compound; space group; case; method; remark; result; expt.
trigonal yttrium oxide fluoride; -; silicon substitutional on fluorine (SiF); HSE06; "a charge may not be stable; the carriers may be the host's own; the host's gap may be too narrow"; "transition level above valence band (-3/-4) 6.37 eV; transition level below conduction band (-3/-4) 0.26 eV"; -
quartz (silicon(IV) oxide); P3₂21; boron substitutional on silicon paired with a carbon substitutional on oxygen (BSi–CO), global-minimum configuration found for each charge state; DD-r2SCAN; "its two charges lie on unlike sites or axes; not checked against measurements"; "transition level above valence band (0/-1) 6.80 eV; pressure coefficient of the transition level's height above the valence band (0/-1) 64 meV/GPa; pressure coefficient of the transition level's depth below the conduction band (0/-1) 65 meV/GPa"; -
substitutional Te on the S site in freestanding GaS monolayer; -; -; rev-vdW-DF2; "its spin or shape changed in this method; such values missed their lab check"; "transition level above valence band (0/-2) 3.18 eV; transition level below conduction band (0/-2) -0.75 eV; transition level relative to the vacuum level (0/-2) -3.27 eV"; -
2H-tungsten(IV) sulfide; P6₃/mmc; indium substitutional on tungsten (InW); r2SCAN+rVV10 with HSE06 band edges; this method missed its lab check; "transition level above valence band (0/-1) 0.45 eV; transition level below conduction band (0/-1) 1.13 eV; transition level above valence band (-1/-2) 1.12 eV; transition level below conduction band (-1/-2) 0.46 eV"; -
Li adsorbed on free-standing single-layer InSe; -; -; r2SCAN+rVV10 + spin-orbit coupling; "depends on the cell's size; such values missed their lab check"; "transition level above valence band (0/-1) 2.29 eV; transition level below conduction band (0/-1) -0.25 eV; transition level relative to the vacuum level (0/-1) -3.95 eV"; -
gallium mononitride; -; interstitial nickel atom (Niᵢ), M_tot = 1 μ_B at q = +1, M_tot = 0 μ_B at q = 0; DD-r2SCAN; -; "transition level above valence band (+1/0) 2.65 eV; transition level below conduction band (+1/0) 1.04 eV"; -
disilicon dinitride oxide; Cmc2₁; interstitial boron atom (Bᵢ); G0W0 from r2SCAN + r2SCAN relaxation energies; "a lower state may be missing; the host's gap may be too narrow; not converged with the cell's size; not checked against measurements"; "transition level above valence band (+1/0) 2.92 eV; transition level above valence band (0/-1) 3.89 eV; transition level above valence band (-1/-2) 6.20 eV"; -
O interstitial in 5:1:6 (In:Ga:Zn) amorphous In-Ga-Zn oxide; -; site relaxing to a peroxide at q = 0, d(O–Zn) = 2.04 Å and d(O–In) = 2.22 Å on the first O, d(O–In) = 2.36, 2.44, 2.47 Å on the second; HSE06; "a learned potential made the glass; not checked against measurements, and a related check on crystals missed; one site in one model; includes a lasting rearrangement of the glass"; transition level above valence band (0/-2) 1.45 eV; -
Cr on Hf's site in free-standing monolayer 1T-HfS2; -; -; HSE06; such values missed their lab check; "transition level above valence band (+1/-1) 0.27 eV; transition level below conduction band (+1/-1) 1.91 eV; transition level relative to the vacuum level (+1/-1) -6.79 eV"; -
β-trisilicon tetranitride; -; antimony substitutional on silicon (SbSi), M_tot = 1 μ_B at q = -2, M_tot = 0 μ_B at q = -3; HSE06; it has rearranged away from the named sites; "transition level above valence band (-2/-3) 5.15 eV; transition level below conduction band (-2/-3) 0.61 eV"; -
a vacancy of W beside O on Se's site in free-standing monolayer 2H-WSe2; -; -; rev-vdW-DF2; such values missed their lab check; "transition level above valence band (+1/0) -0.06 eV; transition level below conduction band (+1/0) 1.66 eV; transition level relative to the vacuum level (+1/0) -5.37 eV; transition level above valence band (0/-1) 0.79 eV; transition level below conduction band (0/-1) 0.81 eV; transition level relative to the vacuum level (0/-1) -4.53 eV"; -
monoclinic gallium sesquioxide; -; osmium substitutional on gallium (OsGa), global-minimum configuration found for each charge state; HSE06; not checked against measurements; "transition level above valence band (+2/+1) 1.88 eV; pressure coefficient of the transition level's height above the valence band (+2/+1) -3 meV/GPa; pressure coefficient of the transition level's depth below the conduction band (+2/+1) 50 meV/GPa"; -
normal spinel magnesium aluminium oxide; -; lanthanum substitutional on aluminum (LaAl); r2SCAN with HSE06 band edges + a polaron self-interaction correction; "less sure for a partly filled d or f shell; the host's gap may be too narrow"; "transition level above valence band (+1/0) 1.17 eV; transition level below conduction band (+1/0) 6.01 eV"; -
zinc-blende AlAs; F-43m; Ge on Al's site, in its lowest form at each charge; r2SCAN; not checked against measurements; "transition level above valence band (+1/0) 1.56 eV; pressure coefficient of the transition level's height above the valence band (+1/0) 31 meV/GPa; pressure coefficient of the transition level's depth below the conduction band (+1/0) -50 meV/GPa"; -
Os_Mo point defect in suspended monolayer 2H-MoSe₂; -; -; r2SCAN+rVV10 + spin-orbit coupling; such values missed their lab check; "transition level above valence band (0/-1) 1.56 eV; transition level below conduction band (0/-1) -0.10 eV; transition level relative to the vacuum level (0/-1) -3.92 eV"; -
hafnon (hafnium(IV) silicate); -; missing silicon atom (VSi), global-minimum configuration found for each charge state; HSE06; "the same atoms are lower as another defect; not checked against measurements"; "transition level above valence band (0/-1) 2.30 eV; pressure coefficient of the transition level's height above the valence band (0/-1) -1 meV/GPa; pressure coefficient of the transition level's depth below the conduction band (0/-1) 25 meV/GPa"; -
Al atom adsorbed on the surface of a freestanding 1T-ZrSe₂ monolayer; -; -; r2SCAN+rVV10; "a shallow level, mostly set by the cell's size; depends on the cell's size; such values missed their lab check"; "transition level above valence band (+1/0) 0.66 eV; transition level below conduction band (+1/0) 0.18 eV; transition level relative to the vacuum level (+1/0) -5.33 eV"; -
4H-SiC; P63mc; Cl on C's site next to interstitial O, in its lowest form at each charge; HSE06; not checked against measurements; "transition level above valence band (+1/0) 2.62 eV; pressure coefficient of the transition level's height above the valence band (+1/0) 3 meV/GPa; pressure coefficient of the transition level's depth below the conduction band (+1/0) -1 meV/GPa"; -
wurtzite AlN; P63mc; Al on N's site, in its lowest form at each charge; HSE06; not checked against measurements; "transition level above valence band (0/-1) 4.05 eV; pressure coefficient of the transition level's height above the valence band (0/-1) 12 meV/GPa; pressure coefficient of the transition level's depth below the conduction band (0/-1) 31 meV/GPa"; -
tetragonal barium metatitanate; -; niobium substitutional on titanium (NbTi); DD-RSH-CAM; "the perfect host is probably unstable at 0 K; less sure for a partly filled d or f shell; this method missed its lab check"; "transition level above valence band (+1/0) 3.63 eV; transition level below conduction band (+1/0) 0.73 eV"; -
BN; F-43m; interstitial As; r2SCAN with HSE06 band edges; "a lower state may be missing; not converged with the cell's size; the host's gap may be too narrow; the guest may have taken a host atom's site"; "transition level above valence band (+1/0) 3.00 eV; transition level below conduction band (+1/0) 2.79 eV; transition level above valence band (0/-1) 3.31 eV; transition level below conduction band (0/-1) 2.48 eV"; -
wurtzite ZnO; P63mc; Sn on Zn's site, in its lowest form at each charge; DD-r2SCAN; not checked against measurements; "transition level above valence band (+2/+1) 2.62 eV; pressure coefficient of the transition level's height above the valence band (+2/+1) 5 meV/GPa; pressure coefficient of the transition level's depth below the conduction band (+2/+1) 11 meV/GPa"; -
zinc-blende GaP; F-43m; Ti on Ga's site, in its lowest form at each charge; r2SCAN; not checked against measurements; "transition level above valence band (0/-1) 1.27 eV; pressure coefficient of the transition level's height above the valence band (0/-1) 2 meV/GPa; pressure coefficient of the transition level's depth below the conduction band (0/-1) -21 meV/GPa"; GaP (F-43m): defect level below the conduction band 0.5 eV (for Ti, acceptor)
oxygen interstitial defect in a-In-Zn-O, In/Zn = 1/3; -; at a site where it rests at charge 0 as a peroxide ion, with O bonded to Zn at 2.08 Å, In at 2.27 Å, and O bonded to Zn at 2.02 Å, Zn at 2.02 Å, Zn at 2.05 Å; HSE06; "a learned potential made the glass; not checked against measurements, and a related check on crystals missed; one site in one model; includes a lasting rearrangement of the glass"; transition level above valence band (0/-2) 1.32 eV; -
t-hafnium(IV) oxide; -; nitrogen substitutional on oxygen (NO); G0W0 from r2SCAN + r2SCAN relaxation energies; "an unsure finite-size correction; a charge may not be stable; the host's gap may be too narrow; not converged with the cell's size; not checked against measurements"; transition level above valence band (+5/+4) 1.80 eV; -
OH group replacing one Se atom in a suspended 1T-HfSe₂ monolayer; -; -; HSE06; "depends on the cell's size; one charge is never the lowest in HSE06 (negative U); such values missed their lab check"; "transition level above valence band (0/-1) 1.09 eV; transition level below conduction band (0/-1) 0.28 eV; transition level relative to the vacuum level (0/-1) -5.05 eV"; -
Re_Mo point defect in suspended monolayer 2H-MoTe₂; -; -; rev-vdW-DF2; such values missed their lab check; "transition level above valence band (+1/0) 0.69 eV; transition level below conduction band (+1/0) 0.41 eV; transition level relative to the vacuum level (+1/0) -4.39 eV; transition level above valence band (0/-1) 1.32 eV; transition level below conduction band (0/-1) -0.21 eV; transition level relative to the vacuum level (0/-1) -3.76 eV"; -
C_Te point defect in suspended monolayer 2H-WTe₂; -; -; rev-vdW-DF2; such values missed their lab check; "transition level above valence band (0/-1) 0.87 eV; transition level below conduction band (0/-1) 0.23 eV; transition level relative to the vacuum level (0/-1) -4.03 eV; transition level above valence band (-1/-2) 1.54 eV; transition level below conduction band (-1/-2) -0.44 eV; transition level relative to the vacuum level (-1/-2) -3.36 eV"; -
substitutional C on the Se site in freestanding GaSe monolayer; -; -; HSE06; "the defect holds the carrier little better than the perfect sheet does; a charge is only barely stable; such values missed their lab check"; "transition level above valence band (+2/+1) -0.33 eV; transition level below conduction band (+2/+1) 3.17 eV; transition level relative to the vacuum level (+2/+1) -6.64 eV"; -
rutile MgF2; P42/mnm; interstitial As; HSE06; "a lower state may be missing; the host's gap may be too narrow; this method missed its lab check"; "transition level above valence band (+3/+2) 3.45 eV; transition level below conduction band (+3/+2) 6.02 eV; transition level above valence band (+2/+1) 4.57 eV; transition level below conduction band (+2/+1) 4.89 eV; transition level above valence band (+1/0) 6.38 eV; transition level below conduction band (+1/0) 3.09 eV"; -
GeSi₃; P-4m2; gallium substitutional on silicon (GaSi), ordered alloy, host site 2g (neighbors: 2 × Si, 2 × Ge, ⟨d⟩ = 2.38 Å); DD-RSH-CAM; "may be too deep; this method missed its lab check"; "transition level above valence band (0/-1) 0.27 eV; transition level below conduction band (0/-1) 0.63 eV"; -
gallium aluminum nitride GaAl₇N₈; Cm; platinum substitutional on aluminum (PtAl), ordered alloy, Wyckoff position 2a, coordinated by 4 N at an average distance of 1.90 Å; r2SCAN with HSE06 band edges; "spin-orbit coupling matters here, and is left out; less sure for a partly filled d or f shell; a charge may not be stable; an unsure finite-size correction; the host's gap may be too narrow"; "transition level above valence band (+3/+2) 0.10 eV; transition level below conduction band (+3/+2) 5.12 eV"; -